At the r2SCAN+D3(BJ)-ATM level, Sr2N2Cl (space group C2/c) shows an electronic density of states near the Fermi level (within about 0.4 eV) of 0.368 states/eV per atom.

According to LDA, the (100) surface of Zr4TiIn3 (space group I4/mmm) (6.5-Å-thick slab) has an E_vac − E_F of 4.06 eV.

At the PBEsol level, Fe7Ga3 (space group C2/m) shows an E_f of -0.13 eV/atom.

At the PBEsol level, the (11-20) surface of AgCu3Ni2Sn2 (space group R-3m) (8.6-Å-thick slab) shows a specific surface energy of 1.10 J/m^2.